First-principles data

Formula; Symmetry; Case; experimental value; Functional; Remark; Result
CaMgSe2; P4/mmm, #123; -1% (100) biaxial strain; -; WC; -; calculated Eg^dir 1.341 eV
NbAu; P21/m, #11; -; -; BEEF-vdW; -; average volume per atom 18.2 Å3/atom
CaPt2Sn; P4/mmm; -; -; r2SCAN+SOC; -; "density of states within about 0.2 eV of the Fermi energy 0.436 states/eV per atom; Fermi-surface average of vF 6.637 10⁵ m/s"
CoPd5GeSi2; Amm2, #38; -; -; r2SCAN; -; enthalpy of formation -0.50 eV per atom
RbKAgTiOF5; Imm2, #44; -; -; PBEsol; doubtful; hole effective mass (harmonic mean over directions) 1.528 mₑ
Si2TeS3; Cm; -; -; optPBE-vdW; -; me* 0.95 mₑ
Zr2MgIn; I4/mmm, #139; -; -; MACE-MPA-0 (machine-learned potential); -; bulk elastic modulus 85 GPa
B1 GaN; -; ε_[001] = -2%, uniaxial; unstrained GaN (P63mc): band gap = 3.5 eV (bulk); sX-LDA; -; calculated Eg^dir 3.634 eV